First-principles data

tetragonal Rh$_4$YSi$_2$ (P4$_2$/mnm), neutral yttrium monovacancy (VY), 28-atom cell, from the pure elements
functional: PBEsol
formation energy: 4.91 eV

orthorhombic InTaO$_4$ (indium tantalate) (Pnc2), neutral oxygen self-interstitial (O$_\text{i}$), 24-atom cell, from the pure elements
functional: PBEsol
formation energy: 1.76 eV

Ca2Ir4ZnP3 (P-4m2)
functional: rev-vdW-DF2
density of states within about 0.4 eV of the Fermi level: 0.395 states/eV per atom

monoclinic CuMoO$_4$ (copper molybdate) (C2/c)
functional: PBEsol
net magnetic moment: 0.14 μB per atom

trigonal Al$_2$Ga$_2$YLa (11$\bar{2}$0) surface (P$\bar{3}$m1), 8.6 Å film
functional: r²SCAN
work function: 3.98 eV

tetragonal PtTa (110) surface (P4/nmm), 9.4 Å film
functional: r²SCAN
calculated band gap: 0.00 eV
expt.: bulk PtTa (phase not stated): band gap 0 eV (a metal, no gap)

orthorhombic SrI$_2$ (strontium iodide) (Pbca), chlorine at the iodine position (ClI) (3-fold site), 1 in 16
functional: r²SCAN
calculated widest gap near the Fermi level: 4.417 eV
calculated gap between filled and empty levels: 4.417 eV

hexagonal Nb$_5$BGe$_3$ (P6$_3$/mcm), neutral niobium monovacancy (VNb) (17-fold site), 36-atom cell, from the pure elements
functional: r²SCAN
formation energy: 2.79 eV

monoclinic Fe$_4$Mn$_3$ (C2/m)
functional: PBEsol+DMFT
largest lasting moment of a d shell in the paramagnet: 1.577 μB
largest instantaneous moment of a d shell: 2.495 μB

AgAl3As2Te2 (P-4m2), S substituting for Te, 1 in 8
functional: GW (G0W0@HSE06)
calculated widest gap near the Fermi level: 1.623 eV
calculated gap between filled and empty levels: 1.623 eV

trigonal Sn$_5$Te$_7$ (P$\bar{3}$m1), bismuth at the tin position (BiSn) (site 2 of 3), 1 in 15
functional: rVV10
density of states within about 0.4 eV of the Fermi level: 0.587 states/eV per atom

trigonal CoRh (10$\bar{1}$0) surface (P$\bar{3}$m1), 6.8 Å film
functional: SOGGA
remark: doubtful: it includes the strain energy of another functional's geometry
surface energy: 2.80 J/m²

tetragonal CaCsHF$_2$ (P4/mmm), bismuth at the calcium position (BiCa), 1 in 6
functional: BEEF-vdW
remark: doubtful: it includes the strain energy of another functional's geometry
substitution energy: 6.04 eV

inverse Heusler GaCoMn$_2$
functional: GAM
density of states within about 0.4 eV of the Fermi level: 0.646 states/eV per atom
spin polarisation near the Fermi level: -32.54 %
largest spin moment on one atom: 3.432 μB

tetragonal Co$_4$RuFeSc$_2$C$_2$ (I4/mmm)
functional: PBEsol
bulk modulus: 236 GPa

trigonal Al$_2$Pt$_2$LaMg (P$\bar{3}$m1), cadmium at the magnesium position (CdMg), 1 in 6
functional: vdW-DF-C09
remark: doubtful: it includes the strain energy of another functional's geometry
substitution energy: 0.34 eV